DFT results

- TlSrO6I (P312), ε_[1-100] = -3%, uniaxial: PET-OMAD-S+D3(BJ) (machine-learned potential) cell volume per atom 15.1 Å³/atom
- ZnMgC (F-43m): r2SCAN0 median photon energy of the optical transitions 6.341 eV